Computed values

Al3InN2PAs (Pmm2) was studied in r²SCAN+rVV10 (remark: doubtful: it includes the strain energy of another functional's geometry), where its mixing enthalpy with respect to Pmm2 In4N2PAs and Pmm2 Al4N2PAs equals -6.049 meV atom⁻¹.
Within LDA, Al2In2N2PAs (Pmm2) (remark: doubtful: it includes the strain energy of another functional's geometry) is found to have a mixing enthalpy with respect to Pmm2 In4N2PAs and Pmm2 Al4N2PAs of 6.550 meV atom⁻¹.